{"formula": "MoS2 6-layer with stacking sequence AbA/BcB/CaC/BcB/AbA/BcB", "case": "stacking order: bottom → top, anions: uppercase", "xc": "HSE06 on r2SCAN+rVV10 geometries", "remark": "not checked against measurements", "fraction of the CBM state localized on layer 5 from the bottom [%]": 100, "fraction of the CBM state localized on layer 6 from the bottom [%]": 0.00}